DFT results

PBEsol on r²SCAN+rVV10 geometries run on a free-standing (110) film of 6 cation layers cut from tetragonal (P42/nmc) Hf0.5Zr0.5O2, indexed on a 3.6 × 3.6 × 5.2 Å cell, Hf and Zr in alternate planes, with 1 × (3 O replaced by 2 N) on each face per 26 Å² cell (remark: not checked against measurements; the film left that phase as it relaxed, and what it became depends on the search) finished: area-normalized excess energy ΔE/2A (average of both faces, relative to the crystal and free NH3 and H2O at 0 K) = 4.199 J/m², formation energy relative to bulk monoclinic P21/c and gas-phase NH3 and H2O at 0 K = 1252.3 meV per cation, net energy cost per swap of 3 O in the bare film for 2 N, supplied by NH3 with loss of H2O (negative if downhill) = 3.825 eV, abs(E_vac(top face) − E_vac(bottom face)) = 0.04 eV
r²SCAN+rVV10 run on a free-standing (101) film of 5 cation layers cut from non-polar orthorhombic (Pbcn) ZrO2, indexed on a 5.0 × 5.6 × 5.2 Å cell, bare (remark: not checked against measurements; the Pbcn crystal isn't quite a minimum; the film left that phase as it relaxed, and what it became depends on the search) finished: slab energy in excess of the bulk crystal divided by the total area of both surfaces = 1.686 J/m², ΔE vs. bulk monoclinic (P21/c) = 996.1 meV per cation, abs(E_vac(top face) − E_vac(bottom face)) = 0.94 eV
PBEsol on r²SCAN+rVV10 geometries run on unsupported 3-cation-layer (111) slab cleaved from ferroelectric o-HfO2 (Pca21), polar axis ∥ c, uncapped, with in-plane lattice relaxation, areas quoted as cut (remark: not checked against measurements; includes the effect of the field from its faces' net charge) finished: slab energy in excess of the bulk crystal divided by the total area of both surfaces = 1.278 J/m², ΔE vs. bulk monoclinic (P21/c) = 657.2 meV per cation